Q: What does LAK on r2SCAN geometries give for an O atom (bonded to 2 In, 1 Ga and 1 Zn; 3.39 Å from the defect) at an O vacancy (charge 0; the missing O was bonded to 1 Ga and 2 Zn; nearest metals Zn at 1.5 Å, Ga at 1.7 Å, Zn at 1.9 Å, Zn at 3.2 Å and Zn at 3.5 Å) in melt-quenched amorphous InGaZnO$_4$ (quench rate 3 K/ps) (remark: such values missed their lab check; a learned potential made the glass)?
A: The quadrupole coupling C_Q of ¹⁷O is 2.32 MHz.